We ran r2SCAN meta-GGA on Pt3RhNi2 in P4/mmm, tetragonal and found that its shear modulus is 110 GPa, its Young's modulus is 286 GPa, its Poisson ratio is 0.30, its density is 16.3 g/cm³, its hydrostatic bulk modulus is 242 GPa and its universal anisotropy index is 0.43.

When Mn3Sn3Te2O16 in Cm is calculated with r²SCAN+U, the shear modulus is 51.6 GPa, the Young's modulus is 134 GPa, the Poisson ratio is 0.30, the density is 5.57 g/cm³, the hydrostatic bulk modulus is 111 GPa and the universal anisotropy index is 0.27.

We ran r2SCAN meta-GGA on Mn3K2S4 in P2/c, monoclinic and found that its shear modulus is 14.8 GPa, its Young's modulus is 38.1 GPa, its Poisson ratio is 0.28, its density is 2.92 g/cm³, its hydrostatic bulk modulus is 29.3 GPa and its universal anisotropy index is 0.92. In experiments on Mn3K2S4 (orthorhombic), the density is 2.85 g/cm³ (single crystal, pycnometry).

When RhNiTi6 in I4/mmm, tetragonal is calculated with r2SCAN meta-GGA, the shear modulus is 63.3 GPa, the Young's modulus is 166 GPa, the Poisson ratio is 0.31, the density is 6.02 g/cm³, the hydrostatic bulk modulus is 143 GPa and the universal anisotropy index is 0.43.

We ran r2SCAN meta-GGA on Zn6AgMn in P4/mmm, tetragonal and found that its shear modulus is 33.5 GPa, its Young's modulus is 90.2 GPa, its Poisson ratio is 0.35, its density is 8.02 g/cm³, its hydrostatic bulk modulus is 98.5 GPa and its universal anisotropy index is 3.4.

When Ta3SBr7 in Cm, monoclinic is calculated with r²SCAN+rVV10, the shear modulus is 20.7 GPa, the Young's modulus is 51.9 GPa, the Poisson ratio is 0.25, the density is 6.85 g/cm³, the hydrostatic bulk modulus is 28.8 GPa and the universal anisotropy index is 4.0.

When La6GeP2Te3 in C2/m, monoclinic is calculated with r²SCAN+rVV10, the shear modulus is 37.1 GPa, the Young's modulus is 93.6 GPa, the Poisson ratio is 0.26, the density is 6.00 g/cm³, the hydrostatic bulk modulus is 65.5 GPa and the universal anisotropy index is 1.5.

We ran r2SCAN meta-GGA on In3Zr12Hf in P4/mmm, tetragonal and found that its shear modulus is 49.2 GPa, its Young's modulus is 126 GPa, its Poisson ratio is 0.28, its density is 7.43 g/cm³, its hydrostatic bulk modulus is 97.9 GPa and its universal anisotropy index is 1.0.

We ran r²SCAN+U on Nb2CoMg2O8 in C2/c, monoclinic and found that its shear modulus is 67.6 GPa, its Young's modulus is 177 GPa, its Poisson ratio is 0.31, its density is 4.86 g/cm³, its hydrostatic bulk modulus is 151 GPa and its universal anisotropy index is 0.22.

We ran r2SCAN meta-GGA on Aurivillius-phase W2Bi2O9 in Pbcn, orthorhombic and found that its shear modulus is 52.3 GPa, its Young's modulus is 125 GPa, its Poisson ratio is 0.20, its density is 8.73 g/cm³, its hydrostatic bulk modulus is 67.6 GPa and its universal anisotropy index is 0.20.

We ran r²SCAN+rVV10 on ordered Ba1.5Sr0.5Pt in C2/m, monoclinic and found that its shear modulus is 7.1 GPa, its Young's modulus is 18.6 GPa, its Poisson ratio is 0.31, its density is 5.76 g/cm³, its hydrostatic bulk modulus is 15.2 GPa and its universal anisotropy index is 1.6.

When Eu4OCl6 in P6_3mc, hexagonal is calculated with r²SCAN+rVV10, the shear modulus is 16.5 GPa, the Young's modulus is 43.9 GPa, the Poisson ratio is 0.33, the density is 5.20 g/cm³, the hydrostatic bulk modulus is 43.3 GPa and the universal anisotropy index is 0.06.

When CoSnF4 in P-1 is calculated with r²SCAN+U, the shear modulus is 27.8 GPa, the Young's modulus is 64.7 GPa, the Poisson ratio is 0.17, the density is 5.08 g/cm³, the hydrostatic bulk modulus is 30.1 GPa and the universal anisotropy index is 0.76.

We ran r2SCAN meta-GGA on Sn4Mg4Sr3 in Immm, orthorhombic and found that its shear modulus is 32.7 GPa, its Young's modulus is 77.9 GPa, its Poisson ratio is 0.19, its density is 4.44 g/cm³, its hydrostatic bulk modulus is 41.7 GPa and its universal anisotropy index is 0.35.

When GaMgLaCa in F-43m, cubic is calculated with r2SCAN meta-GGA, the shear modulus is 26.1 GPa, the Young's modulus is 64.2 GPa, the Poisson ratio is 0.23, the density is 4.07 g/cm³, the hydrostatic bulk modulus is 39.8 GPa and the universal anisotropy index is 0.93.

When Au2Mg5Ca in Immm, orthorhombic is calculated with r2SCAN meta-GGA, the shear modulus is 20.8 GPa, the Young's modulus is 54.7 GPa, the Poisson ratio is 0.32, the density is 5.09 g/cm³, the hydrostatic bulk modulus is 48.9 GPa and the universal anisotropy index is 1.9.